DFT results

[PBEsol+DMFT] Pt2Nb [Fd-3m, No. 227]: largest long-lived d-shell local moment in the paramagnetic state = 0.316 μ_B, maximum equal-time d-shell moment = 1.801 μ_B, m*/m_band = 1.165
[PBEsol+DMFT] RhSrNaF6 [P312, No. 149]: largest long-lived d-shell local moment in the paramagnetic state = 0.014 μ_B, maximum equal-time d-shell moment = 0.780 μ_B
[PBEsol+DMFT] InPdCoHf [P4/nmm, No. 129]: largest long-lived d-shell local moment in the paramagnetic state = 0.523 μ_B, maximum equal-time d-shell moment = 1.464 μ_B, m*/m_band = 1.725
[PBEsol+DMFT] Ni2Co [Cmcm, No. 63]: largest long-lived d-shell local moment in the paramagnetic state = 1.142 μ_B, maximum equal-time d-shell moment = 1.708 μ_B, m*/m_band = 2.538
[PBEsol+DMFT] Ni2GeO4 [Fd-3m], +1.5% uniaxial strain along [110]: largest long-lived d-shell local moment in the paramagnetic state = 1.876 μ_B, maximum equal-time d-shell moment = 1.909 μ_B
[PBEsol+DMFT] AgCuTiF8 [P3m1, No. 156], at a pressure of 8 GPa: largest long-lived d-shell local moment in the paramagnetic state = 0.979 μ_B, maximum equal-time d-shell moment = 0.993 μ_B, m*/m_band = 1.000
[PBEsol+DMFT] MoCrN2 [Cm, No. 8], in the unit cell of CrNbN2: largest long-lived d-shell local moment in the paramagnetic state = 2.614 μ_B, maximum equal-time d-shell moment = 2.961 μ_B
[PBEsol+DMFT] CuCrBa4F12 [C2/m, No. 12]: largest long-lived d-shell local moment in the paramagnetic state = 2.928 μ_B, maximum equal-time d-shell moment = 3.004 μ_B
[PBEsol+DMFT] CuFe3 [Fm-3m, No. 225]: largest long-lived d-shell local moment in the paramagnetic state = 2.002 μ_B, maximum equal-time d-shell moment = 2.439 μ_B
[PBEsol+DMFT] Os3Mo [Pmmn, No. 59], under biaxial strain of -0.75% in the (100) plane: largest long-lived d-shell local moment in the paramagnetic state = 0.050 μ_B, maximum equal-time d-shell moment = 1.740 μ_B, m*/m_band = 1.018
[PBEsol+DMFT] AlB2-type NbB2: largest long-lived d-shell local moment in the paramagnetic state = 0.056 μ_B, maximum equal-time d-shell moment = 1.677 μ_B, m*/m_band = 1.064
[PBEsol+DMFT] Co2Ir3W [C2/m, No. 12]: largest long-lived d-shell local moment in the paramagnetic state = 0.453 μ_B, maximum equal-time d-shell moment = 1.543 μ_B, m*/m_band = 1.449